First-principles data

At the DFT (r2SCAN) level, V3Mg4NaO12 (I-42d, #122) shows an ε_s of 8.7.
At the HSEsol level, KYSnS4 (P21) shows an ε_s of 10.7.
According to r2SCANh, Ba3Nb5O14N (Pc) has an ε_s of 60.5.
At the r2SCANh level, Ga5Zn2LiP8H4 (I-4m2, #119) shows an ε_s of 10.0.
At the B3LYP level, Ti15ScNaO32 (Pmm2, #25) shows an ε_s of 26.2.
At the r2SCAN+rVV10 level, B4 magnesium sulphide shows an ε_s of 6.3. When MgS (rock salt, Fm-3m) is measured, the static permittivity is 11.
According to DFT (r2SCAN), Na2KPO4 (Pna21, #33) has an ε_s of 6.3.
At the r2SCANh level, Ga2Se5 (C2, #5) shows an ε_s of 9.5.